Relaxed structures from a DFT study of Be on Ga's site at the threading edge (a-type) dislocation in GaN (P63mc)

They can include metastable forms and reference structures, such as a clean host or a free molecule. Learned potentials proposed many of the starting structures, and made any amorphous part.

The defect in the perfect supercell (BeGa335N336, charge +1), relaxed in r2SCAN:
672
Lattice="17.5099 -19.2996 0 20.6935 19.2996 0 0 0 10.3674" pbc="T T T"
Be 17.511 -17.476 0.003
N 17.51 -17.463 1.822
N 15.917 -14.711 1.941
N 19.102 -14.712 1.941
N 22.285 -14.708 1.947
N 14.329 -11.954 1.947
N 17.51 -11.955 1.946
N 20.69 -11.955 1.947
N 23.876 -11.95 1.948
N 11.143 -11.949 1.948
N 9.551 -9.191 1.948
N 12.736 -9.195 1.948
N 15.919 -9.196 1.948
N 19.1 -9.197 1.948
N 22.283 -9.196 1.948
N 25.468 -9.192 1.948
N 7.959 -6.432 1.948
N 11.144 -6.435 1.948
N 14.327 -6.437 1.948
N 17.51 -6.438 1.948
N 20.692 -6.438 1.948
N 23.875 -6.436 1.948
N 27.06 -6.433 1.948
N 30.245 -6.43 1.948
N 6.367 -3.673 1.948
N 9.551 -3.676 1.948
N 12.735 -3.678 1.948
N 15.918 -3.679 1.948
N 19.101 -3.679 1.948
N 22.284 -3.678 1.948
N 25.468 -3.677 1.948
N 28.652 -3.675 1.948
N 31.837 -3.672 1.948
N 1.59 -0.915 1.941
N 4.774 -0.916 1.946
N 7.959 -0.919 1.948
N 11.143 -0.92 1.948
N 14.326 -0.92 1.948
N 17.51 -0.92 1.948
N 20.693 -0.92 1.948
N 23.877 -0.92 1.948
N 27.061 -0.919 1.948
N 30.245 -0.917 1.948
N 33.43 -0.915 1.947
N 36.615 -0.914 1.941
N 3.183 1.839 1.941
N 6.364 1.837 1.947
N 9.55 1.837 1.948
N 12.734 1.838 1.948
N 15.918 1.838 1.948
N 19.102 1.839 1.948
N 22.285 1.839 1.948
N 25.469 1.839 1.948
N 28.654 1.839 1.948
N 31.839 1.838 1.947
N 35.021 1.84 1.941
N 7.959 4.594 1.948
N 11.143 4.595 1.948
N 14.326 4.597 1.948
N 17.51 4.597 1.948
N 20.693 4.597 1.948
N 23.877 4.597 1.948
N 27.06 4.596 1.948
N 30.244 4.595 1.948
N 33.428 4.593 1.947
N 9.55 7.352 1.948
N 12.735 7.354 1.948
N 15.918 7.356 1.948
N 19.102 7.356 1.948
N 22.285 7.356 1.948
N 25.468 7.355 1.948
N 28.652 7.353 1.948
N 11.142 10.11 1.948
N 14.327 10.114 1.948
N 17.51 10.115 1.948
N 20.694 10.115 1.948
N 23.877 10.114 1.948
N 27.06 10.113 1.948
N 15.919 12.873 1.948
N 19.102 12.874 1.948
N 22.285 12.873 1.948
N 25.468 12.872 1.948
N 17.512 15.633 1.947
N 20.694 15.63 1.947
N 23.876 15.632 1.947
Ga 17.509 -15.666 2.538
Ga 1.556 0.945 2.539
Ga 36.646 0.946 2.539
Ga 14.33 -15.627 2.582
Ga 20.689 -15.628 2.582
Ga 12.736 -12.87 2.586
Ga 15.921 -12.881 2.583
Ga 19.097 -12.882 2.583
Ga 22.283 -12.871 2.586
Ga 11.143 -10.111 2.587
Ga 14.328 -10.117 2.586
Ga 17.509 -10.118 2.586
Ga 20.691 -10.118 2.586
Ga 23.876 -10.113 2.587
Ga 27.06 -10.11 2.587
Ga 9.551 -7.352 2.587
Ga 12.735 -7.356 2.587
Ga 15.918 -7.357 2.587
Ga 19.101 -7.358 2.587
Ga 22.284 -7.357 2.587
Ga 25.468 -7.353 2.587
Ga 28.653 -7.35 2.587
Ga 4.773 -4.587 2.586
Ga 7.958 -4.592 2.587
Ga 11.143 -4.596 2.587
Ga 14.326 -4.598 2.587
Ga 17.51 -4.598 2.587
Ga 20.693 -4.598 2.587
Ga 23.876 -4.597 2.587
Ga 27.061 -4.594 2.587
Ga 30.245 -4.591 2.587
Ga 3.176 -1.824 2.584
Ga 6.364 -1.833 2.586
Ga 9.55 -1.837 2.586
Ga 12.734 -1.839 2.586
Ga 15.918 -1.839 2.586
Ga 19.101 -1.839 2.587
Ga 22.285 -1.839 2.587
Ga 25.469 -1.838 2.587
Ga 28.653 -1.836 2.587
Ga 31.839 -1.832 2.586
Ga 35.027 -1.823 2.584
Ga 4.765 0.924 2.583
Ga 7.955 0.92 2.586
Ga 11.142 0.919 2.586
Ga 14.326 0.919 2.586
Ga 17.51 0.919 2.586
Ga 20.693 0.919 2.587
Ga 23.877 0.919 2.587
Ga 27.061 0.92 2.587
Ga 30.248 0.922 2.586
Ga 33.438 0.925 2.583
Ga 6.365 3.674 2.585
Ga 9.55 3.676 2.586
Ga 12.735 3.676 2.586
Ga 15.918 3.677 2.586
Ga 19.102 3.677 2.587
Ga 22.285 3.677 2.587
Ga 25.468 3.677 2.587
Ga 28.653 3.677 2.587
Ga 31.838 3.676 2.586
Ga 7.958 6.431 2.586
Ga 11.143 6.433 2.587
Ga 14.327 6.435 2.587
Ga 17.51 6.436 2.587
Ga 20.693 6.436 2.587
Ga 23.877 6.436 2.587
Ga 27.06 6.435 2.587
Ga 30.244 6.433 2.587
Ga 12.735 9.193 2.587
Ga 15.918 9.194 2.587
Ga 19.102 9.195 2.587
Ga 22.285 9.195 2.587
Ga 25.468 9.194 2.587
Ga 28.652 9.192 2.587
Ga 14.327 11.953 2.587
Ga 17.51 11.954 2.587
Ga 20.694 11.954 2.587
Ga 23.877 11.953 2.587
Ga 27.06 11.952 2.587
Ga 15.921 14.714 2.586
Ga 19.102 14.714 2.586
Ga 22.285 14.714 2.586
Ga 20.694 17.475 2.583
N 14.327 -15.625 4.537
N 17.51 -15.632 4.508
N 20.692 -15.626 4.537
N 12.734 -12.869 4.539
N 15.919 -12.875 4.538
N 19.1 -12.875 4.538
N 22.285 -12.87 4.539
N 11.142 -10.111 4.54
N 14.327 -10.116 4.54
N 17.51 -10.117 4.539
N 20.692 -10.117 4.54
N 23.877 -10.113 4.54
N 27.061 -10.11 4.54
N 9.55 -7.353 4.54
N 12.735 -7.357 4.54
N 15.918 -7.358 4.54
N 19.101 -7.359 4.54
N 22.285 -7.357 4.54
N 25.469 -7.354 4.54
N 28.654 -7.351 4.54
N 4.773 -4.59 4.54
N 7.958 -4.594 4.54
N 11.142 -4.597 4.54
N 14.326 -4.599 4.54
N 17.51 -4.6 4.54
N 20.693 -4.599 4.54
N 23.877 -4.598 4.54
N 27.061 -4.595 4.54
N 30.246 -4.592 4.54
N 3.18 -1.831 4.538
N 6.366 -1.836 4.539
N 9.55 -1.838 4.54
N 12.734 -1.84 4.54
N 15.918 -1.841 4.54
N 19.102 -1.841 4.54
N 22.285 -1.84 4.54
N 25.469 -1.839 4.54
N 28.653 -1.837 4.54
N 31.838 -1.834 4.54
N 35.023 -1.83 4.538
N 1.587 0.924 4.509
N 4.771 0.921 4.538
N 7.957 0.919 4.539
N 11.142 0.918 4.54
N 14.326 0.918 4.54
N 17.51 0.918 4.54
N 20.693 0.918 4.54
N 23.877 0.919 4.54
N 27.061 0.92 4.54
N 30.246 0.921 4.54
N 33.432 0.922 4.538
N 36.617 0.925 4.509
N 6.367 3.675 4.538
N 9.551 3.676 4.54
N 12.735 3.676 4.54
N 15.918 3.676 4.54
N 19.102 3.676 4.54
N 22.285 3.677 4.54
N 25.468 3.677 4.54
N 28.652 3.677 4.54
N 31.836 3.676 4.539
N 7.959 6.432 4.54
N 11.143 6.433 4.54
N 14.327 6.434 4.54
N 17.51 6.435 4.54
N 20.693 6.435 4.54
N 23.876 6.435 4.54
N 27.06 6.434 4.54
N 30.244 6.433 4.54
N 12.736 9.192 4.54
N 15.919 9.193 4.54
N 19.102 9.194 4.54
N 22.285 9.194 4.54
N 25.468 9.193 4.54
N 28.651 9.191 4.54
N 14.328 11.951 4.54
N 17.511 11.952 4.54
N 20.694 11.952 4.54
N 23.876 11.952 4.54
N 27.059 11.95 4.54
N 15.921 14.711 4.54
N 19.102 14.711 4.539
N 22.285 14.71 4.539
N 20.694 17.469 4.538
Ga 17.51 -17.464 5.166
Ga 15.929 -14.72 5.175
Ga 19.091 -14.72 5.174
Ga 22.282 -14.711 5.177
Ga 11.143 -11.951 5.179
Ga 14.329 -11.957 5.178
Ga 17.51 -11.958 5.178
Ga 20.69 -11.958 5.178
Ga 23.876 -11.952 5.178
Ga 9.551 -9.191 5.179
Ga 12.736 -9.196 5.179
Ga 15.918 -9.198 5.179
Ga 19.101 -9.198 5.179
Ga 22.284 -9.197 5.179
Ga 25.469 -9.193 5.179
Ga 7.958 -6.432 5.179
Ga 11.143 -6.436 5.179
Ga 14.327 -6.438 5.179
Ga 17.51 -6.438 5.179
Ga 20.693 -6.438 5.179
Ga 23.876 -6.436 5.179
Ga 27.061 -6.434 5.179
Ga 30.245 -6.431 5.179
Ga 6.366 -3.673 5.179
Ga 9.551 -3.676 5.179
Ga 12.735 -3.678 5.178
Ga 15.918 -3.679 5.178
Ga 19.101 -3.679 5.179
Ga 22.285 -3.679 5.179
Ga 25.469 -3.677 5.179
Ga 28.653 -3.675 5.179
Ga 31.838 -3.672 5.179
Ga 1.589 -0.901 5.175
Ga 4.772 -0.916 5.178
Ga 7.958 -0.918 5.178
Ga 11.142 -0.92 5.178
Ga 14.326 -0.921 5.178
Ga 17.51 -0.921 5.178
Ga 20.693 -0.921 5.178
Ga 23.877 -0.92 5.179
Ga 27.061 -0.919 5.179
Ga 30.246 -0.917 5.179
Ga 33.431 -0.914 5.178
Ga 36.615 -0.901 5.175
Ga 3.17 1.831 5.175
Ga 6.362 1.836 5.178
Ga 9.549 1.837 5.178
Ga 12.734 1.837 5.178
Ga 15.918 1.837 5.178
Ga 19.102 1.838 5.178
Ga 22.285 1.838 5.178
Ga 25.469 1.838 5.179
Ga 28.654 1.838 5.179
Ga 31.841 1.838 5.179
Ga 35.034 1.833 5.175
Ga 7.958 4.593 5.178
Ga 11.143 4.594 5.178
Ga 14.327 4.595 5.178
Ga 17.51 4.596 5.178
Ga 20.693 4.596 5.178
Ga 23.877 4.596 5.179
Ga 27.06 4.595 5.179
Ga 30.245 4.594 5.179
Ga 33.431 4.59 5.177
Ga 9.551 7.351 5.178
Ga 12.735 7.353 5.178
Ga 15.919 7.354 5.178
Ga 19.102 7.354 5.179
Ga 22.285 7.354 5.179
Ga 25.468 7.354 5.179
Ga 28.652 7.352 5.179
Ga 11.143 10.11 5.179
Ga 14.327 10.112 5.179
Ga 17.511 10.113 5.179
Ga 20.694 10.113 5.179
Ga 23.876 10.113 5.179
Ga 27.06 10.111 5.179
Ga 15.92 12.872 5.179
Ga 19.102 12.873 5.179
Ga 22.285 12.873 5.179
Ga 25.468 12.871 5.179
Ga 17.513 15.633 5.179
Ga 20.694 15.633 5.177
Ga 23.875 15.633 5.178
N 17.51 -17.461 7.102
N 15.928 -14.717 7.129
N 19.091 -14.718 7.129
N 22.283 -14.708 7.129
N 14.33 -11.956 7.132
N 17.509 -11.955 7.13
N 20.689 -11.957 7.132
N 23.875 -11.951 7.132
N 11.144 -11.95 7.132
N 9.551 -9.191 7.132
N 12.737 -9.195 7.132
N 15.919 -9.196 7.132
N 19.1 -9.197 7.132
N 22.282 -9.196 7.132
N 25.467 -9.192 7.132
N 7.959 -6.432 7.132
N 11.144 -6.435 7.132
N 14.327 -6.437 7.132
N 17.51 -6.438 7.132
N 20.692 -6.438 7.132
N 23.875 -6.436 7.132
N 27.06 -6.433 7.132
N 30.245 -6.43 7.132
N 6.366 -3.673 7.132
N 9.551 -3.676 7.132
N 12.735 -3.678 7.132
N 15.918 -3.679 7.132
N 19.101 -3.679 7.132
N 22.284 -3.678 7.132
N 25.468 -3.677 7.132
N 28.653 -3.675 7.132
N 31.837 -3.671 7.132
N 1.589 -0.902 7.13
N 4.773 -0.916 7.13
N 7.958 -0.919 7.131
N 11.142 -0.92 7.132
N 14.326 -0.92 7.132
N 17.51 -0.92 7.132
N 20.693 -0.92 7.132
N 23.877 -0.92 7.132
N 27.061 -0.919 7.132
N 30.246 -0.917 7.132
N 33.43 -0.915 7.13
N 36.615 -0.901 7.13
N 3.17 1.833 7.13
N 6.362 1.837 7.131
N 9.549 1.837 7.132
N 12.734 1.838 7.132
N 15.918 1.838 7.132
N 19.102 1.839 7.132
N 22.285 1.839 7.132
N 25.469 1.839 7.132
N 28.655 1.838 7.132
N 31.841 1.838 7.132
N 35.033 1.834 7.13
N 7.958 4.593 7.131
N 11.142 4.595 7.132
N 14.326 4.597 7.132
N 17.51 4.597 7.132
N 20.693 4.597 7.132
N 23.877 4.597 7.132
N 27.061 4.596 7.132
N 30.245 4.595 7.132
N 33.429 4.593 7.129
N 9.55 7.352 7.132
N 12.735 7.354 7.132
N 15.918 7.356 7.132
N 19.102 7.356 7.132
N 22.285 7.356 7.132
N 25.468 7.355 7.132
N 28.652 7.353 7.132
N 11.142 10.11 7.132
N 14.327 10.114 7.132
N 17.51 10.115 7.132
N 20.694 10.115 7.132
N 23.877 10.115 7.132
N 27.06 10.113 7.132
N 15.92 12.874 7.133
N 19.102 12.874 7.132
N 22.285 12.874 7.132
N 25.468 12.873 7.133
N 17.513 15.634 7.132
N 20.694 15.632 7.13
N 23.875 15.634 7.132
Ga 17.509 -15.656 7.816
Ga 14.331 -15.627 7.767
Ga 20.687 -15.628 7.767
Ga 12.736 -12.871 7.77
Ga 15.922 -12.883 7.771
Ga 19.096 -12.884 7.771
Ga 22.282 -12.872 7.77
Ga 11.143 -10.112 7.771
Ga 14.328 -10.118 7.771
Ga 17.509 -10.119 7.77
Ga 20.69 -10.119 7.771
Ga 23.876 -10.113 7.771
Ga 27.06 -10.11 7.771
Ga 9.551 -7.352 7.771
Ga 12.735 -7.356 7.771
Ga 15.918 -7.358 7.77
Ga 19.101 -7.358 7.771
Ga 22.283 -7.357 7.771
Ga 25.468 -7.353 7.771
Ga 28.653 -7.35 7.771
Ga 4.772 -4.586 7.771
Ga 7.958 -4.592 7.771
Ga 11.143 -4.596 7.77
Ga 14.326 -4.598 7.77
Ga 17.51 -4.598 7.77
Ga 20.693 -4.598 7.77
Ga 23.876 -4.597 7.771
Ga 27.061 -4.594 7.771
Ga 30.246 -4.591 7.771
Ga 3.175 -1.822 7.772
Ga 6.363 -1.833 7.771
Ga 9.55 -1.837 7.77
Ga 12.734 -1.839 7.77
Ga 15.918 -1.839 7.77
Ga 19.101 -1.84 7.77
Ga 22.285 -1.839 7.77
Ga 25.469 -1.838 7.771
Ga 28.654 -1.836 7.771
Ga 31.84 -1.832 7.771
Ga 35.029 -1.821 7.772
Ga 1.563 0.94 7.818
Ga 4.762 0.924 7.771
Ga 7.954 0.92 7.771
Ga 11.141 0.919 7.77
Ga 14.326 0.919 7.77
Ga 17.51 0.919 7.77
Ga 20.693 0.919 7.77
Ga 23.877 0.919 7.77
Ga 27.062 0.92 7.771
Ga 30.249 0.922 7.771
Ga 33.441 0.925 7.772
Ga 36.639 0.94 7.818
Ga 6.364 3.674 7.77
Ga 9.55 3.676 7.77
Ga 12.734 3.676 7.77
Ga 15.918 3.677 7.77
Ga 19.102 3.677 7.77
Ga 22.285 3.677 7.77
Ga 25.469 3.677 7.771
Ga 28.653 3.677 7.771
Ga 31.839 3.676 7.771
Ga 7.958 6.431 7.77
Ga 11.143 6.433 7.77
Ga 14.326 6.435 7.77
Ga 17.51 6.436 7.77
Ga 20.693 6.436 7.771
Ga 23.877 6.436 7.771
Ga 27.06 6.435 7.771
Ga 30.245 6.433 7.771
Ga 12.735 9.193 7.771
Ga 15.918 9.194 7.771
Ga 19.102 9.195 7.771
Ga 22.285 9.195 7.771
Ga 25.468 9.194 7.771
Ga 28.652 9.192 7.771
Ga 14.328 11.953 7.771
Ga 17.511 11.954 7.771
Ga 20.694 11.955 7.771
Ga 23.876 11.954 7.771
Ga 27.059 11.952 7.771
Ga 15.922 14.715 7.771
Ga 19.103 14.715 7.771
Ga 22.284 14.715 7.771
Ga 20.694 17.476 7.768
N 14.325 -15.625 9.716
N 20.694 -15.626 9.716
N 12.735 -12.871 9.723
N 15.924 -12.895 9.723
N 19.095 -12.895 9.723
N 22.284 -12.873 9.723
N 11.143 -10.112 9.724
N 14.329 -10.123 9.724
N 17.509 -10.124 9.724
N 20.69 -10.124 9.724
N 23.876 -10.114 9.724
N 27.061 -10.11 9.724
N 9.55 -7.352 9.724
N 12.735 -7.359 9.724
N 15.918 -7.361 9.724
N 19.101 -7.361 9.724
N 22.284 -7.36 9.724
N 25.469 -7.354 9.724
N 28.654 -7.35 9.724
N 4.769 -4.585 9.724
N 7.956 -4.593 9.724
N 11.142 -4.598 9.724
N 14.326 -4.6 9.724
N 17.51 -4.601 9.724
N 20.693 -4.6 9.724
N 23.877 -4.599 9.724
N 27.062 -4.595 9.724
N 30.248 -4.591 9.724
N 3.166 -1.817 9.723
N 6.361 -1.833 9.723
N 9.548 -1.838 9.724
N 12.734 -1.84 9.723
N 15.918 -1.841 9.723
N 19.101 -1.841 9.724
N 22.285 -1.841 9.724
N 25.47 -1.839 9.724
N 28.656 -1.836 9.724
N 31.843 -1.831 9.724
N 35.037 -1.816 9.724
N 4.753 0.926 9.723
N 7.951 0.921 9.724
N 11.14 0.919 9.723
N 14.325 0.918 9.723
N 17.51 0.918 9.723
N 20.694 0.918 9.724
N 23.878 0.918 9.724
N 27.063 0.92 9.724
N 30.253 0.922 9.724
N 33.451 0.927 9.723
N 6.365 3.675 9.723
N 9.55 3.676 9.723
N 12.735 3.676 9.723
N 15.918 3.676 9.723
N 19.102 3.676 9.723
N 22.285 3.677 9.724
N 25.469 3.677 9.724
N 28.653 3.677 9.724
N 31.837 3.677 9.723
N 7.959 6.431 9.723
N 11.143 6.434 9.724
N 14.327 6.435 9.724
N 17.51 6.435 9.724
N 20.693 6.435 9.724
N 23.876 6.435 9.724
N 27.06 6.435 9.724
N 30.244 6.433 9.724
N 12.736 9.193 9.724
N 15.919 9.194 9.724
N 19.102 9.194 9.724
N 22.285 9.194 9.724
N 25.468 9.193 9.724
N 28.651 9.192 9.724
N 14.33 11.953 9.724
N 17.512 11.954 9.724
N 20.693 11.953 9.724
N 23.876 11.953 9.724
N 27.058 11.952 9.724
N 15.925 14.716 9.725
N 19.104 14.713 9.723
N 22.283 14.712 9.723
N 20.694 17.468 9.717
N 17.509 -15.736 9.753
N 1.492 0.979 9.756
N 36.71 0.979 9.756
Ga 15.95 -14.762 10.354
Ga 19.069 -14.763 10.354
Ga 22.277 -14.715 10.361
Ga 11.144 -11.952 10.362
Ga 14.335 -11.969 10.361
Ga 17.51 -11.97 10.36
Ga 20.684 -11.97 10.361
Ga 23.875 -11.953 10.362
Ga 9.551 -9.192 10.363
Ga 12.737 -9.199 10.362
Ga 15.919 -9.202 10.362
Ga 19.1 -9.202 10.362
Ga 22.282 -9.2 10.362
Ga 25.468 -9.193 10.362
Ga 7.958 -6.431 10.363
Ga 11.143 -6.436 10.362
Ga 14.327 -6.439 10.362
Ga 17.51 -6.44 10.362
Ga 20.692 -6.439 10.363
Ga 23.876 -6.438 10.362
Ga 27.061 -6.434 10.362
Ga 30.246 -6.43 10.363
Ga 6.363 -3.671 10.362
Ga 9.55 -3.676 10.362
Ga 12.734 -3.679 10.362
Ga 15.918 -3.68 10.362
Ga 19.101 -3.68 10.362
Ga 22.285 -3.679 10.362
Ga 25.469 -3.677 10.362
Ga 28.654 -3.674 10.362
Ga 31.84 -3.669 10.362
Ga 1.566 -0.863 10.354
Ga 4.764 -0.911 10.36
Ga 7.955 -0.917 10.362
Ga 11.141 -0.92 10.362
Ga 14.326 -0.921 10.362
Ga 17.51 -0.921 10.362
Ga 20.693 -0.921 10.362
Ga 23.877 -0.92 10.362
Ga 27.062 -0.919 10.362
Ga 30.249 -0.916 10.362
Ga 33.44 -0.909 10.36
Ga 36.639 -0.862 10.354
Ga 3.124 1.831 10.354
Ga 6.35 1.836 10.361
Ga 9.546 1.837 10.362
Ga 12.733 1.837 10.362
Ga 15.918 1.837 10.362
Ga 19.102 1.837 10.362
Ga 22.285 1.838 10.362
Ga 25.47 1.838 10.362
Ga 28.658 1.838 10.362
Ga 31.854 1.838 10.361
Ga 35.08 1.833 10.354
Ga 7.957 4.592 10.362
Ga 11.142 4.594 10.362
Ga 14.326 4.595 10.362
Ga 17.51 4.596 10.362
Ga 20.693 4.596 10.362
Ga 23.877 4.596 10.362
Ga 27.061 4.595 10.362
Ga 30.246 4.593 10.362
Ga 33.436 4.587 10.361
Ga 9.551 7.351 10.362
Ga 12.735 7.353 10.362
Ga 15.919 7.354 10.362
Ga 19.102 7.355 10.362
Ga 22.285 7.355 10.362
Ga 25.468 7.354 10.362
Ga 28.652 7.352 10.362
Ga 11.143 10.11 10.362
Ga 14.328 10.113 10.362
Ga 17.511 10.114 10.362
Ga 20.694 10.114 10.362
Ga 23.876 10.113 10.363
Ga 27.059 10.113 10.363
Ga 15.922 12.875 10.362
Ga 19.103 12.875 10.362
Ga 22.285 12.874 10.362
Ga 25.466 12.875 10.362
Ga 17.519 15.644 10.361
Ga 20.694 15.639 10.362
Ga 23.869 15.643 10.361
